DFT results

(11-20)-oriented Ti4NiGaN2 surface (space group #187), 5.9 Å thick film / PET-OMat-S (machine-learned potential) / surface energy 2.0 J/m2
BaMg2As2 (space group I4/mmm), (100) surface, 4.3 Å film / DFT-r2SCAN / surface energy 0.6 J/m2
(010)-oriented InAl3P2As2 surface (space group #8), 8.0 Å thick film / DFT (LDA) (remark: doubtful: it includes the strain energy of another functional's geometry) / surface energy 0.9 J/m2
(001)-oriented CuZn2P2O8 surface (space group #2), 18.4 Å thick film / BEEF-vdW (remark: doubtful: it includes the strain energy of another functional's geometry) / surface energy 0.3 J/m2
HfPd5In4 (space group P4/mmm), (101) surface, 9.7 Å film / DFT-HSE06 (remark: doubtful: it includes the strain energy of another functional's geometry) / surface energy 1.4 J/m2
(10-10)-oriented BaLa2Co surface (space group #164), 10.5 Å thick film / r2SCAN+rVV10 / surface energy 0.7 J/m2
(100)-oriented Mg6CuZn surface (space group #139), 4.4 Å thick film / HISS (remark: doubtful: it includes the strain energy of another functional's geometry) / surface energy 0.8 J/m2
(0001)-oriented V3Zn3Al surface (space group #176), 10.9 Å thick film / BLYP (remark: doubtful: it includes the strain energy of another functional's geometry) / surface energy 1.3 J/m2
Mg4La2PtAg (space group Amm2), (110) surface, 9.7 Å film / r2SCAN+D3(BJ) / surface energy 1.4 J/m2
Co2Pd6Ni (space group Fmmm), (100) surface, 7.6 Å film / EAM (force field) / surface energy 1.7 J/m2
(11-20)-oriented La2AsBi surface (space group #166), 8.9 Å thick film / DFT-r2SCAN / surface energy 1.0 J/m2
(100)-oriented CaGa2SiN4 surface (space group #121), 7.4 Å thick film / DFT (LDA) (remark: doubtful: it includes the strain energy of another functional's geometry) / surface energy 2.7 J/m2